Computed values

At the PBEsol level, YCuIn (P-62m) (DFT-r2SCAN optimised crystal structure) shows a specific Sharvin conductance, (0001) plane of 0.567 ×10¹⁵ S/m², a specific Sharvin conductance, (10-10) plane of 0.244 ×10¹⁵ S/m², a specific Sharvin conductance, (11-20) plane of 0.242 ×10¹⁵ S/m² and a specific Sharvin conductance, (10-11) plane of 0.517 ×10¹⁵ S/m².

At the r2SCAN on HSE06 geometries level, P at the Si position paired with B at the Si position in alpha-quartz silicon(IV) oxide (P3221) (charge +1, spin 1/2, about C1 symmetry, nucleus: O with 2 Si at 1.59 to 1.62 Å, 2.64 Å from the atom with the most spin) shows a nuclear quadrupole coupling constant of ¹⁷O of -5.26 MHz and a ∫(ρ↑ − ρ↓) dV over the atom's Voronoi cell of 0.043 electrons.

At the RPBE-D3//r2SCAN+rVV10 level, the CF3/α-Al2O3(0001) adsorption system, bare surface (coverage 0.73 × 10¹⁴ cm⁻², molecular state) (remark: not checked against measurements) shows an adsorption energy (negative if bound) of -0.22 eV.

At the r2SCAN level, Sn at the Hf position paired with Si at the Hf position in monoclinic hafnium(IV) oxide (P21/c) (charge +1, C1 symmetry, atom: the defect's Si, with 4 O as neighbours) shows an on-site force constant along the stiffest axis (all other atoms fixed) of 44.9 eV/Å², an on-site IFC (intermediate axis, other atoms fixed) of 38.3 eV/Å² and a smallest eigenvalue of the on-site force-constant matrix with all other atoms held fixed of 26.4 eV/Å².

According to r2SCAN, a Zn atom (bonded to 4 O at 1.97 to 2.06 Å) in amorphous Ga-Zn oxide (Ga:Zn = 1:2) (defect-free, quenched sample 2) (remark: such values missed their lab check; a learned potential made the glass) has a ⁶⁷Zn NMR quadrupolar coupling parameter C_Q of 16.6 MHz and a quadrupolar asymmetry of 0.85.

According to rev-vdW-DF2//r2SCAN+rVV10, the etch step *RuF3 + *F → RuF4(g) (the Ru is an adatom, and takes F from the terrace) on Ru(0001) with 4.0 F per nm² on its terrace (1.01 nm² cell) (remark: not checked against measurements; a structure isn't fully relaxed) has a reaction energy with the adsorbed products as the final state of 0.54 eV and an energy of reaction forming the adsorbed product, lowest-energy structure found of 0.45 eV.

According to dielectric-dependent range-separated hybrid r2SCAN, C_Se point defect in unsupported puckered 2D SnSe (remark: one charge is never the lowest in HSE06 (negative U); an unsure charge correction; such values missed their lab check) has a double acceptor level (-/2-) above Ev of 1.24 eV, a double acceptor level (-/2-) below Ec of 0.95 eV and an ε(-1/-2) − E_vac of -3.84 eV.

At the ωB97M-V//ωB97X-D3(BJ) level, the gas-phase dissociative ionization e⁻ + AuMe(N2) → AuMe⁺ + N2 + 2 e⁻ (remark: not checked against measurements) shows a 0 K thermochemical threshold energy of 9.80 eV.

According to r2SCAN, an O atom (bonded to 3 In; 3.05 Å from the defect) at interstitial H (charge -1; as H on metal; nearest metals Zn at 1.6 Å, In at 2.0 Å, Zn at 2.8 Å, Zn at 3.5 Å and Zn at 3.6 Å) in a-In–Ga–Zn–O with cation ratio In:Ga:Zn = 2:1:2 (remark: such values missed their lab check; a learned potential made the glass; usually not the lowest form at this charge) has a ¹⁷O quadrupolar coupling constant C_Q of 4.55 MHz and a quadrupolar asymmetry of 0.81.

At the r2SCAN+rVV10 level, the reaction Ge-H* + MoO2Cl2 → Ge-MoO2Cl* + HCl (ligand exchange on a hydrogen-ended surface) on Ge(111) saturated with one H on every outermost Ge atom (periodic surface cell, 1.25 nm²) shows a R(H-Cl) in the transition-state geometry, new bond of 1.45 Å, a R(Mo-Ge) in the transition-state geometry, new bond of 2.81 Å, a d(Ge–H) at the TS (bond cleaved) of 2.04 Å, a d(Mo–Cl) at the TS (bond cleaved) of 2.63 Å and a lower bound on the imaginary frequency of the transition state of 284 1/cm.

According to transition-state theory on optB88-vdW//r2SCAN+rVV10 (no better than guessing on published processes), the initial uptake of HfCl4 after the inhibitor trimethoxy(propyl)silane (100 Pa; a full layer wherever it stays) on clean Cu(111) surface versus an a-HfO2 surface with 6.7 OH groups per nm² (precursor gas at 10 Pa) (remark: r2SCAN+rVV10 missed its lab check on sticking probabilities; first steps on ideal surfaces, not a film's selectivity; one patch of a glass that a learned potential made; the limits are for a further step that takes 1 s or no time; this approach missed its lab check on selectivity) has a lower limit of the common logarithm of the Cu(111)-to-HfO2 uptake-rate ratio at 150 °C of -7.9 and an upper limit of log10 of the uptake rate on Cu(111) over that on HfO2 at 150 °C of 2.8.

At the binary-encounter-Bethe (BEB) theory on Hartree-Fock orbitals with an ωB97M-V threshold level, gaseous NbI (name: niobium monoiodide) (remark: not checked against measurements; Hartree-Fock's electronic state may differ from DFT's) shows a peak value of the total electron ionisation cross-section Q_ion of 11.9 Å² and an incident electron energy at maximum ionization cross section of 52 eV.

According to RPBE//rev-vdW-DF2, CoCl2 on the mixed aluminum/cobalt-terminated CoAl (110) surface (remark: the same calculation in rev-vdW-DF2 missed its lab check) has an adsorption energy E_ads (negative = bound) of -1.76 eV and a formation energy E_f with respect to solid cobalt and gaseous HCl and H2 of -0.83 eV.

At the r2SCAN+rVV10 level, the etch step (*Si)SiBr3 + H2O(g) → *SiH + SiBr3(OH)(g) (H2O breaking the last Si-Si back bond) on Si(111) with a single hydrogen atom chemisorbed on each first-layer silicon atom (supercell cross-section 1.15 nm²) shows a ZPE correction to the activation energy from the adsorbed state of -0.06 eV, a ZPE correction to the transition-state energy relative to the separated reactants of -0.02 eV, a zero-point contribution to the adsorption energy of the reactant of 0.03 eV and a ZPE(separated products) − ZPE(separated reactants) of -0.01 eV.

According to ωB97X-D3(BJ), gaseous MoO2ClBr (name: bromochlorodioxomolybdenum) has a stockholder (Hirshfeld) charge on Mo of 0.86 e, a charge on each oxygen atom by Hirshfeld partitioning of -0.29 e, a stockholder (Hirshfeld) charge on Cl of -0.15 e and a stockholder (Hirshfeld) charge on Br of -0.12 e.

At the rev-vdW-DF2 level, atomic H adsorbed on Ir(111) precovered with 16.5 Si per nm² (1.03 nm² cell) (remark: the layer has a lower arrangement that the search missed; the layer is metastable) shows a shortest interfacial H–Si bond, adsorbate H to surface Si of 1.50 Å.